Computed values

FeGeSi30 (P1)
functional: HSE
bandgap calculated with spin–orbit coupling (SOC): 1.22 eV

Sc2TiO5 (P21/c)
functional: HSE
V/N: 12.4 Å3/atom